| Crystal | Symmetry | Functional | Result |
|---|---|---|---|
| ordered Hg0.5Zn0.5Se | Pna21 | r²SCAN + SOC | valence-band ΔSO 0.31 eV; energy separation of the spin-split valence bands 0.00 meV; spin splitting of the conduction band 0.00 meV; k-linear conduction-band spin-splitting coefficient 0.25 eV Å |
| CdGeAsP | I212121 | r²SCAN + SOC | valence-band ΔSO 0.21 eV; energy separation of the spin-split valence bands 7 meV; valence-band spin-splitting constant 0.29 eV Å; spin splitting of the conduction band 0.00 meV; k-linear conduction-band spin-splitting coefficient 0.05 eV Å |
| francium chloride (FrCl) | Pm-3m | r²SCAN + SOC | valence-band ΔSO 0.42 eV; energy separation of the spin-split valence bands 0.00 meV; valence-band spin-splitting constant 0.00 eV Å; spin splitting of the conduction band 0.00 meV; k-linear conduction-band spin-splitting coefficient 0.00 eV Å |
| Cs3Li2CeCl9 | P-3m1 | r²SCAN + SOC | valence-band ΔSO 0.079 eV; energy separation of the spin-split valence bands 0.00 meV; valence-band spin-splitting constant 0.00 eV Å; spin splitting of the conduction band 0.00 meV; k-linear conduction-band spin-splitting coefficient 0.00 eV Å |
| HgGaAlSe4 | I-4 | r²SCAN + SOC | valence-band ΔSO 0.37 eV; energy separation of the spin-split valence bands 0.00 meV; valence-band spin-splitting constant 0.06 eV Å; spin splitting of the conduction band 0.00 meV |
| full-Heusler Fe2ZrSi | - | r²SCAN + SOC | valence-band ΔSO 0.035 eV; energy separation of the spin-split valence bands 0.00 meV; valence-band spin-splitting constant 0.00 eV Å; spin splitting of the conduction band 0.00 meV; k-linear conduction-band spin-splitting coefficient 0.00 eV Å |
| Ba2ZnTeO6 | Fm-3m | r²SCAN + SOC | valence-band ΔSO 0.018 eV; energy separation of the spin-split valence bands 0.00 meV; valence-band spin-splitting constant 0.00 eV Å; spin splitting of the conduction band 0.00 meV; k-linear conduction-band spin-splitting coefficient 0.00 eV Å |
| Sr2HfSnO6 | Fm-3m | r²SCAN + SOC | valence-band ΔSO 0.018 eV; energy separation of the spin-split valence bands 0.00 meV; valence-band spin-splitting constant 0.00 eV Å; spin splitting of the conduction band 0.00 meV; k-linear conduction-band spin-splitting coefficient 0.00 eV Å |
| ordered Mg0.25Zn0.75Te | I-42m | r²SCAN + SOC | valence-band ΔSO 0.85 eV; energy separation of the spin-split valence bands 0.00 meV; spin splitting of the conduction band 0.00 meV; k-linear conduction-band spin-splitting coefficient 0.06 eV Å |
| Ba3TeS2 | Immm | r²SCAN + SOC | valence-band ΔSO 0.52 eV; energy separation of the spin-split valence bands 0.00 meV; valence-band spin-splitting constant 0.00 eV Å; spin splitting of the conduction band 0.00 meV; k-linear conduction-band spin-splitting coefficient 0.00 eV Å |
| MgCdGe2As4 | I-4 | r²SCAN + SOC | valence-band ΔSO 0.31 eV; energy separation of the spin-split valence bands 3 meV; valence-band spin-splitting constant 0.20 eV Å; spin splitting of the conduction band 0.00 meV |
| Cs2RbGaF6 | Fm-3m | r²SCAN + SOC | valence-band ΔSO 0.032 eV; energy separation of the spin-split valence bands 0.00 meV; valence-band spin-splitting constant 0.00 eV Å; spin splitting of the conduction band 0.00 meV; k-linear conduction-band spin-splitting coefficient 0.00 eV Å |